Compound & Symmetry & System & Functional & Remark & Formation energy [eV per atom] \\
\hline
intermetallic TaNbWAl & P4mm & 1:1 superlattice & DFT-HSE06 & doubtful: it includes the strain energy of another functional's geometry & -0.2 \\
HfNbMn2 & P4/mmm & - & DFT-r2SCAN & - & 0.0 \\